Crystal	Theory	Activation energy (Ea) relative to the adsorbed reactant state [eV]
CHCHC(O)CHC* → CCHC(O)CHC* + H* on Ru(0001)	RPBE//rev-vdW-DF2	0.28
the reaction MoF2* → MoF* + F* on Mo(111)	RPBE//rev-vdW-DF2	0.21